Calculated properties

According to rev-vdW-DF2, Al(N(CH3)2)Cp adsorbed on Al/Cu-terminated η2-CuAl(001) (axes b < c < a) has a minimum bond length from adsorbed-species aluminum to surface copper of 2.56 angstrom, a shortest Al(adsorbate)–Al(surface) bond length of 2.64 angstrom, a minimum bond length from adsorbed-species nitrogen to surface aluminum of 2.01 angstrom, a d(Al–N) in the adsorbate of 1.98 angstrom, a d(C–N) in the adsorbate of 1.49 angstrom and a d(Al–C) in the adsorbate of 2.10 angstrom.